First-principles data

crystal	method	remark	thermochemical threshold at 0 K [eV]
gas-phase ion-pair formation e⁻ + GeMe2(tBu) → GeMe(tBu)⁺ + CH3⁻ + e⁻	CCSD(T)//ωB97X-D3(BJ)	not checked against measurements	9.62